DFT results

formula	space group	case	functional	M_tot per cell [μ_B]	maximum site-projected spin moment [μ_B]
Cs2LiCrI6	P-3m1	S substituting for I, 1 in 18	DFT-r2SCAN	8	3.192